Co5 Ga1 Y5(010) surface (space group Cmcm, no. 63), outermost layer 3 Y, subsurface 2 Co
functional: r2SCAN
WF: 2.65 eV

Ag2 Ca3 Sr2(20-1) surface (space group C2/m, no. 12), outermost layer Sr, subsurface Sr
functional: r2SCAN
WF: 2.61 eV

Au1 Ca2 Zn1(100) surface (space group Amm2, no. 38), outermost layer CaZn, subsurface CaAu
functional: r2SCAN
WF: 3.01 eV

Co1 Ge3 Nd1(100) surface (space group I4mm, no. 107), outermost layer Co1 Ge3 Nd1, subsurface Co1 Ge3 Nd1
functional: r2SCAN
WF: 4.11 eV

ScCu2 (space group I4/mmm), (101) surface, ending in half a plane of Cu over Cu
functional: r2SCAN
WF: 4.17 eV

Th1 Zn4(101) surface (space group I4/mmm, no. 139), outermost layer Zn, subsurface Zn and Th
functional: r2SCAN
WF: 4.48 eV

MgBeSi2P4 (space group I-4), (101) surface, ending in Mg over P and Si
functional: r2SCAN
WF: 4.37 eV

La8GeAs3Se4 (space group R-3m), (10-11) surface, ending in half a plane of La over GeAsSe2, 4 La and As2Se2
functional: r2SCAN+rVV10
WF: 2.12 eV

Ba2 Cu3 O7 Y1(100) surface (space group Pmmm, no. 47), outermost layer Cu3O5, subsurface Ba2YO2
functional: r2SCAN
WF: 6.28 eV
observed: Ba2 Cu3 O7 Y1 (Pmmm): work function 6.1 eV (approximate)

Cd1 Ni4 Tm1(111) surface (space group F-43m, no. 216), outermost layer Cd, subsurface Ni
functional: r2SCAN
WF: 4.43 eV

Ge2 Y1(110) surface (space group Cmcm, no. 63), outermost layer Ge, subsurface Ge and Y
functional: r2SCAN
WF: 4.19 eV

Pd1 Si1 Y1(010) surface (space group Pmmn, no. 59), outermost layer a half-occupied layer of Y, subsurface Pd, Si, Pd, Si, 2 Y, Si, Pd, Si, Pd and 2 Y
functional: r2SCAN
WF: 2.27 eV